{"compound": "Ba₄CuInS₆", "space_group": "P2₁/c, No. 14", "method": "r2SCAN+rVV10", "In 5p orbital occupancy per atom": 1.7, "S 3p orbital occupancy per atom": 5.2, "occupied S 3p band centre relative to the VBM [eV]": -2.41}
{"compound": "Ti₄V(PO₄)₆", "space_group": "R-3, No. 148", "method": "r2SCAN+U", "O 2p orbital occupancy per atom": 5.0, "occupied O 2p band centre relative to the VBM [eV]": -4.86}
{"compound": "dititanium oxide", "space_group": "Pnnm, No. 58", "method": "r2SCAN", "Ti 3d orbital occupancy per atom": 2.8, "occupied Ti 3d band center relative to the Fermi level [eV]": -1.85, "O 2p orbital occupancy per atom": 4.9, "occupied O 2p band center relative to the Fermi level [eV]": -7.39}
{"compound": "Ni3IrGa4", "space_group": "I4/mmm", "method": "r2SCAN", "Ni 3d orbital occupancy per atom": 8.9, "occupied Ni 3d band center relative to the Fermi level [eV]": -2.25, "Ir 5d orbital occupancy per atom": 8.1, "occupied Ir 5d band center relative to the Fermi level [eV]": -3.54, "Ga 4s orbital occupancy per atom": 1.0, "occupied Ga 4s band center relative to the Fermi level [eV]": -8.15}